Computed values

With B3LYP-D4/C-PCM, we obtain for the first transition state in the aqueous cleavage of the Si-O bond of Si(OH)3-OSi(CH3)3 (a cluster model of a silylated oxide or low-k film) by water (helped by H3PO4) (3 further explicit waters, etchant at 1 mol/L, associative path; at this point: Si-O forms and H transfer) a Si–O(leaving group) distance of 1.642 angstrom, an imaginary-mode frequency νi (magnitude) of 152 cm^-1, an interatomic distance r(Si-O) for the developing bond of 2.287 angstrom and an angle between the incoming and leaving groups at the reaction center of 84 degrees.

With B3LYP-D4/C-PCM, we obtain for the third transition state in the aqueous cleavage of the Si-O bond of Si(CH3)2(OH)-OSiH3 (a cluster model of a low-k organosilicate) by H2PO4⁻ (3 further explicit waters, etchant at 1 mol/L, associative path; at this point: Si-O breaks) a Si–O(leaving group) distance of 2.577 angstrom and an imaginary-mode frequency νi (magnitude) of 78 cm^-1.

With B3LYP-D4/C-PCM, we obtain for the fourth transition state (TS4) of OH⁻ attack on the Si-O bond of the SiO₂ model cluster SiF₃-OSi(OH)₃ in water (4 further explicit waters, etchant at 1 mol/L, associative path; at this point: Si-O breaks and 2 H transfers) a Si–O(leaving group) distance of 1.898 angstrom and an imaginary-mode frequency νi (magnitude) of 475 cm^-1.

Calculations on aqueous SiF-O at a bridgehead of the cage Si(OSiH2O)3SiH (before any attack on the bond shown by the dash) with B3LYP-D4/C-PCM yield a Si–O(leaving group) distance of 1.615 angstrom.

With B3LYP-D4/C-PCM, we obtain for the first transition state in the aqueous cleavage of the Si-O bond of SiF3-OH by H2PO4⁻ (3 further explicit waters, etchant at 1 mol/L, associative path; at this point: Si-O forms) a Si–O(leaving group) distance of 1.589 angstrom, an imaginary-mode frequency νi (magnitude) of 71 cm^-1, an interatomic distance r(Si-O) for the developing bond of 2.580 angstrom and an angle between the incoming and leaving groups at the reaction center of 83 degrees.

Calculations on the transition state in the aqueous cleavage of the Si-O bond of SiH(CH3)2-OSiH3 (a cluster model of a silylated oxide or low-k film) by water (3 further explicit waters, in pure water, direct path with no adduct; at this point: Si-O forms, Si-O breaks and 4 H transfers) with B3LYP-D4/C-PCM yield a Si–O(leaving group) distance of 1.978 angstrom, an imaginary-mode frequency νi (magnitude) of 341 cm^-1, an interatomic distance r(Si-O) for the developing bond of 1.836 angstrom and an angle between the incoming and leaving groups at the reaction center of 166 degrees.

With B3LYP-D4/C-PCM, we obtain for the second transition state in the aqueous cleavage of the Si-O bond of Si(OH)3-OGe(OH)3 (a cluster model of SiGe's oxide) by H2PO4⁻ (3 further explicit waters, etchant at 1 mol/L, associative path; at this point: Si-O breaks and 2 H transfers) a Si–O(leaving group) distance of 1.906 angstrom and an imaginary-mode frequency νi (magnitude) of 705 cm^-1.

With B3LYP-D4/C-PCM, we obtain for the first transition state in the aqueous cleavage of the Si-O bond of SiF3-OTi(OH)3 (a cluster model of a silicate of Ti) by HF with H3O⁺ (3 further explicit waters, etchant at 1 mol/L, its parts already together, associative path; at this point: Si-F forms and 2 H transfers) a Si–O(leaving group) distance of 1.596 angstrom, an imaginary-mode frequency νi (magnitude) of 279 cm^-1, an interatomic distance r(Si-F) for the developing bond of 2.217 angstrom and an angle between the incoming and leaving groups at the reaction center of 84 degrees.